DFT results

Migration of the fluorine interstitial in hexagonal tantalum aluminum carbide Ta2AlC (P6_3/mmc, #194) was studied in r2SCAN+rVV10 on rescaled r2SCAN geometries (remark: not checked against measurements), where its energy barrier to diffusion parallel to the (001) plane uncorrected for zero-point vibrations equals 1.56 eV and its ZPE-corrected (001) in-plane migration barrier (ZPE from r2SCAN) equals 1.55 eV.

Within DFT (r2SCAN), S migration by the interstitial mechanism in Ni2Al3 (P-3m1) (at rest S takes a site of Ni and pushes that atom out) (remark: not checked against measurements; the lowest interstitial has a host atom off its site, which may take a high barrier to reach; in the undisturbed crystal it would dissolve less, bind to vacancies more strongly and perhaps move faster; reaching this path from the most stable site may cost more) is found to have an energy barrier to diffusion parallel to the (001) plane uncorrected for zero-point vibrations of 0.81 eV and a zero-point-corrected activation energy for migration in the (001) plane of 0.79 eV.

Migration of the carbon interstitial in hexagonal tantalum diboride (P6/mmm, #191) was studied in PBEsol on rescaled r2SCAN geometries (remark: not checked against measurements; the real crystal is probably full of vacancies, unlike this ideal one), where its energy barrier to diffusion parallel to the (001) plane uncorrected for zero-point vibrations equals 0.77 eV and its ZPE-corrected (001) in-plane migration barrier (ZPE from r2SCAN) equals 0.72 eV.

Migration of the fluorine interstitial in tetragonal tungsten disilicide (I4/mmm, #139) was studied in DFT (r2SCAN) (remark: not checked against measurements), where its energy barrier to diffusion parallel to the (001) plane uncorrected for zero-point vibrations equals 0.43 eV and its zero-point-corrected activation energy for migration in the (001) plane equals 0.41 eV.

Migration of the carbon interstitial in trigonal ditantalum nitride (P-31m, #162) (in its equilibrium configuration C kicks out a host N atom and occupies its site) was studied in PBEsol on rescaled r2SCAN geometries (remark: not checked against measurements; the lowest interstitial has a host atom off its site, which may take a high barrier to reach; in the undisturbed crystal it would dissolve less, bind to vacancies more strongly and perhaps move faster; reaching this path from the most stable site may cost more), where its energy barrier to diffusion parallel to the (001) plane uncorrected for zero-point vibrations equals 3.30 eV and its ZPE-corrected (001) in-plane migration barrier (ZPE from r2SCAN) equals 3.26 eV.

Within RPBE on rescaled r2SCAN geometries, migration of the fluorine interstitial in hexagonal titanium diboride (P6/mmm, #191) (remark: not checked against measurements) is found to have an energy barrier to diffusion parallel to the (001) plane uncorrected for zero-point vibrations of 1.11 eV and a ZPE-corrected (001) in-plane migration barrier (ZPE from r2SCAN) of 1.07 eV.